Computed values

PBE0-D3(BJ)//ωB97X-D3(BJ) predicts that the gas-phase oxidative addition RhCl3 + H2 → RhH2Cl3 (remark: the same calculation in ωB97M-V missed its lab check on activation energies; a ground state's spin is unsure; one step's saddle wasn't found in DFT; a far lower saddle may exist) has a H(TS) − ΣH(isolated starting reactants) at 298 K for step 2 of 2 on the singlet path of -0.4 kJ/mol.